Simulation summary

| Compound | Symmetry | System | Theory | Remark | Result |
|---|---|---|---|---|---|
| CO/Mo₃Si(110) adlayer system with Si termination | - | 1.35 nm² cell | rev-vdW-DF2 | - | eΦ at an adsorbate coverage of 11.8 per nm² 5.75 eV; mean net charge per adsorbate from Bader analysis, coverage 11.8 per nm² -0.60 e |
| layer of adsorbed CH on the Si-terminated PtSi(011) slab (axes labelled so that b < a < c) | - | 1.58 nm² cell | rev-vdW-DF2 | the surface itself rearranges; the thin slab's top layer has slid | eΦ at an adsorbate coverage of 10.8 per nm² 4.17 eV; mean net charge per adsorbate from Bader analysis, coverage 10.8 per nm² -1.35 e |
| initially bare Al(110), after adsorbing 17.8 O per nm² | - | 0.90 nm² cell | RPBE//r²SCAN+rVV10 | a rebuilt layer, which a real surface needn't reach; r2SCAN+rVV10 missed its lab check on level shifts | electron work function 4.06 eV; ΔΦ relative to the unmodified surface 0.03 eV |
| scandium trialuminide (Al₃Sc) | Pm3̄m, no. 221 | unsupported 1.89-nm-thick nanosheet with (111) faces, made, 8 atomic layers, with 3.5 O atoms/nm² adsorbed in an ordered layer on the top face | RPBE on rescaled r²SCAN geometries | this method missed its lab check on elements' work functions | average work function of the top and bottom surfaces 4.16 eV |